Calculations on As on N's site next to Ca on Ga's site in wurtzite GaN (P63mc) (charge +3, atom: N with 1 As at 1.89 Å, 2 Ga at 1.94 to 1.96 Å and 1 Ca at 2.24 Å, 1.7 Å from the defect) with HSE06 ΔSCF on r2SCAN geometries (remark: such values missed their lab check) yield a N 1s XPS chemical shift relative to the defect-free host of 1.15 eV.
With HSE06 ΔSCF, we obtain for an N atom (bonded to 4 Ga at 1.91 to 1.99 Å; 2.3 Å from the defect's centre; 3.6 Å into the GaN from the interface at the N face (000-1) of GaN) at interstitial H (charge -1; 2.3 Å into the GaN from the interface at the N face (000-1) of GaN) in a stack of epitaxial Al<sub>0.25</sub>Ga<sub>0.75</sub>N on GaN(0001) with no misfit strain relaxation (remark: atoms' shifts narrowly missed their lab check; one small model of the interface; the alloy is an ordered stand-in) a N 1s XPS peak shift towards higher binding energy from the mean peak position inside defect-free GaN of -0.62 eV.
With PBEsol ΔSCF on r2SCAN+rVV10 geometries, we obtain for an N atom (bonded to H and 2 C, and to W of the surface) of intact adsorbed HNMe2 on clean W(110) surface (areal coverage of 0.88 per square nanometer) (remark: not checked against measurements) a core-level N 1s binding-energy shift (relative to N bonded to H and 2 C in gaseous HNMe2, after adding the adsorbate-free surface's work function) of 0.11 eV.
Calculations on an N atom (bonded to 2 C and Sn; one of 2 alike) of intact adsorbed Sn(NMe2)4 on bare monoclinic HfO2(-111) (coverage 0.76 per nm²) with HSE06 ΔSCF on r2SCAN+rVV10 geometries (remark: not checked against measurements) yield a shift in N 1s binding energy from that of N bonded to 2 C and Sn in tetrakis(dimethylamido)tin(IV) vapour of -0.97 eV.
With PBEsol ΔSCF on r2SCAN geometries, we obtain for the Ti<sub>Al</sub>-Zr<sub>Al</sub> associate in w-AlN (charge -2, atom: N with 2 Al at 1.78 Å, 1 Zr at 2.09 Å and 1 Ti at 2.10 Å, 2.1 Å from the defect) (remark: such values missed their lab check; less sure, as charge may have moved towards the hole) a N 1s XPS chemical shift relative to the defect-free host of -2.15 eV.
With PBEsol ΔSCF on HSE06 geometries, we obtain for an N atom (bonded to 1 N at 1.64 Å, 2 Si at 1.77 to 1.82 Å and 1 Ga at 2.06 Å; 2.7 Å from the defect's centre; 1.4 Å into the amorphous Si3N4 from the interface at the metal face (0001) of Al0.25Ga0.75N) at an N dangling bond (backed by two Si and one Ga) (charge +1; 1.3 Å into the amorphous Si3N4 from the interface at the metal face (0001) of Al0.25Ga0.75N) in a stack of Si<sub>3</sub>N<sub>4</sub>/Al<sub>0.25</sub>Ga<sub>0.75</sub>N stack with interfaces on the polar Al<sub>0.25</sub>Ga<sub>0.75</sub>N faces (remark: atoms' shifts narrowly missed their lab check; one small model of the interface; includes a wider rearrangement of the stack; includes this model's interface dipole) a N 1s XPS peak shift towards higher binding energy from the mean peak position inside defect-free Al<sub>0.25</sub>Ga<sub>0.75</sub>N of 1.86 eV, an initial-state (IS) core-level shift ΔE<sub>IS</sub> of N 1s, with the mean binding energy inside the defect-free Al<sub>0.25</sub>Ga<sub>0.75</sub>N taken as zero of 1.76 eV and a N 1s core-level shift due to final-state screening, measured from the interior average of the Al<sub>0.25</sub>Ga<sub>0.75</sub>N with the defect absent of 0.10 eV.
Calculations on an N atom (in C2H8N, which has no bond to the surface; bonded to 2 H and 2 C; donating 2 H bonds to O) of reacted HNMe2 (turned into C2H8N (with H from the slab, with no bond to the surface)) on α-quartz SiO<sub>2</sub>(10-10) (vicinal silanol density 7.6 nm⁻²) (areal coverage of 0.76 per square nanometer) with HSE06 ΔSCF on r2SCAN+rVV10 geometries (remark: not checked against measurements; other products may be lower) yield a core-level N 1s binding-energy shift relative to N bonded to H and 2 C in gaseous HNMe2 of 2.29 eV.
Calculations on an N atom (in C10H31N5Ta; bonded to 2 C and Ta; one of 4 alike) of reacted Ta(NMe2)5 (turned into C10H31N5Ta (with H from the slab, on O)) on amorphous Al2O3 with 7.2 OH per nm² (coverage 0.45 per nm²) with HSE06 ΔSCF on r2SCAN+rVV10 geometries (remark: not checked against measurements; one small patch, and a learned potential made the glass; the surface is metastable, as it has a lower form; other products may be lower) yield a N 1s core-level shift vs. N bonded to 2 C and Ta in gas-phase Ta(NMe2)5, averaged over 5 such atoms of 0.01 eV.
Calculations on an N atom (in N2; bonded to N, and to Cu of the surface) of reacted N2O (split into N2 (on Cu) and O (on Cu)) on clean Cu(100) surface (areal coverage of 0.99 per square nanometer) with PBEsol ΔSCF on r2SCAN+rVV10 geometries (remark: not checked against measurements; other products may be lower) yield a N 1s XPS BE shift (ref. N bonded to N in N<sub>2</sub>O gas, adsorbate-free surface WF added) of -3.20 eV.
Calculations on an N atom (bonded to 1 N at 1.61 Å and 2 Si at 1.69 to 1.78 Å; 0.0 Å from the defect's centre; 3.6 Å into the amorphous Si3N4 from the interface at the Ga face (0001) of GaN) at an N dangling bond (backed by two Si) (charge +1; 3.6 Å into the amorphous Si3N4 from the interface at the Ga face (0001) of GaN) in a stack of Si3N4 on the polar faces of GaN with PBEsol ΔSCF on HSE06 geometries (remark: atoms' shifts narrowly missed their lab check; one small model of the interface; includes this model's interface dipole) yield a N 1s XPS peak shift towards higher binding energy from the mean peak position inside defect-free GaN of 1.28 eV, an initial-state (IS) core-level shift ΔE<sub>IS</sub> of N 1s, with the mean binding energy inside the defect-free GaN taken as zero of 0.95 eV and a N 1s core-level shift due to final-state screening, measured from the interior average of the GaN with the defect absent of 0.33 eV.
Calculations on the Al<sub>Si</sub>-O<sub>N</sub> associate in Si<sub>2</sub>N<sub>2</sub>O (Cmc2<sub>1</sub>, No. 36) (charge 0, atom: N with 2 Si at 1.69 Å and 1 Al at 1.80 Å, 1.8 Å from the defect) with PBEsol ΔSCF on r2SCAN geometries (remark: such values missed their lab check) yield a N 1s XPS chemical shift relative to the defect-free host of -0.70 eV.
Calculations on an N atom (in C4H12NSi; bonded to 2 C and Si, and to Zn of the surface) of the adsorbed product of the step SiH2(NEt2)2 → SiH2(NEt2)* + NEt2* on bare wurtzite ZnO(10-10) (coverage 0.75 per nm²) with r2SCAN ΔSCF on r2SCAN+rVV10 geometries (remark: not checked against measurements; the product may have lower forms) yield a N 1s ΔE<sub>B</sub> vs. gas-phase BDEAS N bonded to 2 C and Si of 1.09 eV, an initial-state part of the N 1s shift (relative to N bonded to 2 C and Si in gaseous SiH2(NEt2)2) of 2.42 eV and a final-state (screening) part of the N 1s shift (relative to N bonded to 2 C and Si in gaseous SiH2(NEt2)2) of -1.33 eV.
With RPBE ΔSCF on r2SCAN+rVV10 geometries, we obtain for an N atom (bonded to 2 C and Si; one of 3 alike) of intact adsorbed SiH(NMe2)3 on clean C54-TiSi<sub>2</sub>(001) (areal coverage of 0.64 per square nanometer) (remark: not checked against measurements; the thin slab distorts; the surface is metastable, as it has a lower form; the hole is probably overscreened in this small cell) an E<sub>B</sub>(N 1s) + Φ(adsorbate-free surface) − E<sub>B</sub>(N 1s, N bonded to 2 C and Si in gas-phase SiH(NMe2)3) of -0.62 eV.
Calculations on an N atom (in C5H14NOSn; bonded to 2 C and Sn, and to Ga of the surface) of the adsorbed product of the step O-Sn(iPr)(NMe2)2* + H2O → O-Sn(iPr)(NMe2)(OH)* + HNMe2 (earlier: Sn(iPr)(NMe2)3 binds at O-H and loses NMe2 as HNMe2) on amorphous InGaZnO<sub>4</sub> bearing 6.9 OH groups per square nanometer (areal coverage of 0.86 per square nanometer) with PBEsol ΔSCF on r2SCAN+rVV10 geometries (remark: not checked against measurements; one small patch, and a learned potential made the glass; the surface is metastable, as it has a lower form; the product may have lower forms) yield a core-level N 1s binding-energy shift (relative to N bonded to 2 C and Sn in gaseous Sn(iPr)(NMe2)3) of 0.54 eV.